Ag1 Au4 Ba1 in F4̄3m, cubic
functional: DFT (r2SCAN)
color coordinate L*: 77
colour parameter a*: 11
color parameter b*: 3
C* value in CIELAB color space: 11

Ni1 Pt3 Sc4 in Pmmm, orthorhombic
functional: DFT (r2SCAN)
color coordinate L*: 74
colour parameter a*: 0.00
color parameter b*: 28
C* value in CIELAB color space: 28